DFT results

When tin-doped β-Ga2O3 (C2/m) at a doping level of 9.5×10²⁰ cm⁻³ (2.5% of the gallium sites) (periodic array of neutral dopants, site beside 6 O, at the undoped r2SCAN lattice, no spin-orbit coupling) is calculated with DFT (r2SCAN) (remark: not checked against measurements), the carrier group velocity at the Fermi surface divided by that of the pristine host band, corrected for the array's zone folding is 1, the band-unfolding weight on the Fermi surface is 97 %, the fraction of the band's weight on tin at the Fermi surface is 4.2 % and the fraction of the band on the replaced host atom prior to doping, at the Fermi surface is 1.3 %.
When Nb-doped 2H-MoSe2 (P63/mmc, 12.5% of Mo sites substituted, 2.0×10²¹ cm⁻³) (bulk layered crystal, periodic array of neutral dopants, at the undoped r2SCAN+rVV10 lattice, no spin-orbit coupling) is calculated with r2SCAN on r2SCAN+rVV10 geometries (remark: not checked against measurements), the carrier group velocity at the Fermi surface divided by that of the pristine host band, corrected for the array's zone folding is 1.05, the band-unfolding weight on the Fermi surface is 90 %, the fraction of the band's weight on niobium at the Fermi surface is 7.2 % and the fraction of the band on the replaced host atom prior to doping, at the Fermi surface is 9.3 %.
We ran TASK on r2SCAN geometries on cerium-doped β-Ga2O3 (C2/m) at a doping level of 9.5×10²⁰ cm⁻³ (2.5% of the gallium sites) (periodic array of neutral dopants, site beside 6 O, at the undoped r2SCAN lattice, no spin-orbit coupling) (remark: not checked against measurements; dopant states pin the Fermi level, so the carrier count is an estimate) and found that its band velocity relative to the undoped band's (corrected for the array's band folding, conduction band, at the level that 0.5 electrons per dopant would reach) is 0.99, its spectral weight kept by the unfolded band (conduction band, at the level that 0.5 electrons per dopant would reach) is 92 %, its share of the band on Ce (conduction band, at the level that 0.5 electrons per dopant would reach) is 2.2 % and its share of the band on the replaced atom before doping (conduction band, at the level that 0.5 electrons per dopant would reach) is 1.4 %.
When indium-doped SiGe (F-43m) with a dopant concentration of 2.2×10²⁰ atoms/cm³ (0.926% of the silicon replaced) (ordered alloy, periodic array of neutral dopants, at the undoped r2SCAN lattice, no spin-orbit coupling) is calculated with LAK on r2SCAN geometries (remark: not checked against measurements), the carrier group velocity at the Fermi surface divided by that of the pristine host band, corrected for the array's zone folding is 0.93, the band-unfolding weight on the Fermi surface is 77 %, the fraction of the band's weight on indium at the Fermi surface is 4.5 % and the fraction of the band on the replaced host atom prior to doping, at the Fermi surface is 0.4 %.
We ran TASK on r2SCAN geometries on SnO2 (P42/mnm) with a substitutional hydrogen concentration of 1.7×10²¹ cm⁻³ (3.12% of the oxygen positions) (periodic array of neutral dopants, at the undoped r2SCAN lattice, no spin-orbit coupling) (remark: not checked against measurements; the mass is rough, as the band is strongly mixed) and found that its carrier group velocity at the Fermi surface divided by that of the pristine host band, corrected for the array's zone folding is 0.70.
When monoclinic β-Ga2O3 (C2/m) with 4.17% of the Ga atoms replaced by Zr (1.6×10²¹ cm⁻³) (periodic array of neutral dopants, site beside 6 O, at the undoped r2SCAN lattice, site symmetry m, no spin-orbit coupling) is calculated with HSE06 on r2SCAN geometries (remark: not checked against measurements), the carrier group velocity at the Fermi surface divided by that of the pristine host band, corrected for the array's zone folding is 1.02, the band-unfolding weight on the Fermi surface is 96 %, the fraction of the band's weight on zirconium at the Fermi surface is 0.9 % and the fraction of the band on the replaced host atom prior to doping, at the Fermi surface is 2.1 %.
When 2H-MoSe2 (space group P63/mmc) with V replacing 2% of the Mo atoms (3.2×10²⁰ cm⁻³) (bulk layered crystal, periodic array of neutral dopants, at the undoped r2SCAN+rVV10 lattice, no spin-orbit coupling) is calculated with LAK on r2SCAN+rVV10 geometries (remark: not checked against measurements), the carrier group velocity at the Fermi surface divided by that of the pristine host band, corrected for the array's zone folding is 0.95, the band-unfolding weight on the Fermi surface is 76 %, the fraction of the band's weight on vanadium at the Fermi surface is 8.7 % and the fraction of the band on the replaced host atom prior to doping, at the Fermi surface is 1.4 %.
When antimony-doped SiGe (F-43m) with a dopant concentration of 3.7×10²⁰ atoms/cm³ (1.56% of the silicon replaced) (ordered alloy, periodic array of neutral dopants, at the undoped r2SCAN lattice, no spin-orbit coupling) is calculated with TASK on r2SCAN geometries (remark: not checked against measurements), the carrier group velocity at the Fermi surface divided by that of the pristine host band, corrected for the array's zone folding is 0.99, the band-unfolding weight on the Fermi surface is 96 %, the fraction of the band's weight on antimony at the Fermi surface is 3.6 % and the fraction of the band on the replaced host atom prior to doping, at the Fermi surface is 0.7 %.
We ran LAK on r2SCAN+rVV10 geometries on 2H-WSe2 (space group P63/mmc) with Ta replacing 4.17% of the W atoms (6.7×10²⁰ cm⁻³) (bulk layered crystal, periodic array of neutral dopants, at the undoped r2SCAN+rVV10 lattice, no spin-orbit coupling) (remark: not checked against measurements) and found that its carrier group velocity at the Fermi surface divided by that of the pristine host band, corrected for the array's zone folding is 0.95, its band-unfolding weight on the Fermi surface is 84 %, its fraction of the band's weight on tantalum at the Fermi surface is 6.2 % and its fraction of the band on the replaced host atom prior to doping, at the Fermi surface is 3.1 %.
When InGaZnO4 (R3m) containing 1.4×10²¹ cm⁻³ of F_O defects (2.78% of O sites) (crystal with Ga and Zn in separate layers, periodic array of neutral dopants, site beside 1 Ga and 3 Zn, at the undoped r2SCAN lattice, site symmetry m, no spin-orbit coupling) is calculated with LAK on r2SCAN geometries (remark: not checked against measurements; another form is close in energy, and other methods may prefer it), the carrier group velocity at the Fermi surface divided by that of the pristine host band, corrected for the array's zone folding is 1, the band-unfolding weight on the Fermi surface is 98 %, the fraction of the band's weight on fluorine at the Fermi surface is 0.6 % and the fraction of the band on the replaced host atom prior to doping, at the Fermi surface is 1.2 %.
We ran DFT (r2SCAN) on aluminum-doped SiGe (F-43m) with a dopant concentration of 7.3×10²⁰ atoms/cm³ (3.12% of the silicon replaced) (ordered alloy, periodic array of neutral dopants, at the undoped r2SCAN lattice, no spin-orbit coupling) (remark: not checked against measurements) and found that its carrier group velocity at the Fermi surface divided by that of the pristine host band, corrected for the array's zone folding is 0.99, its band-unfolding weight on the Fermi surface is 92 %, its fraction of the band's weight on aluminum at the Fermi surface is 2.5 % and its fraction of the band on the replaced host atom prior to doping, at the Fermi surface is 1.3 %.
When GaN (P63mc) with Mg on 1.39% of the Ga sites (6.1×10²⁰ cm⁻³) (periodic array of neutral dopants, at the undoped r2SCAN lattice, no spin-orbit coupling) is calculated with TASK on r2SCAN geometries (remark: not checked against measurements), the carrier group velocity at the Fermi surface divided by that of the pristine host band, corrected for the array's zone folding is 0.93, the band-unfolding weight on the Fermi surface is 78 %, the fraction of the band's weight on magnesium at the Fermi surface is 0.4 % and the fraction of the band on the replaced host atom prior to doping, at the Fermi surface is 0.3 %.